monoclinic potassium aluminum gallium sulfide (K₂AlGaS₄) (No. 5)
functional: GGA-PBEsol
mean electron mass: 0.41 m_e

NaCl-type barium monoxide
functional: WC
mean electron mass: 0.50 m_e
lab value: BaO (phase not stated): electron mass = 0.59 m_e (600 K, Hall mobility)

Be3N2 (P63/mmc), +1.5% biaxial strain in the (0001) plane
functional: rMS-RPBEl
mean electron mass: 0.34 m_e

orthorhombic Mg₄SSe₂Te (No. 25), at 2 GPa
functional: mBJ
mean electron mass: 0.32 m_e